DFT results

GeRu$_4$Si$_3$ (R3, rhombohedral) by MACE-MPA-0 (machine-learned potential) => softest optical mode frequency at q = 0 (negative if unstable) 118.9 cm⁻¹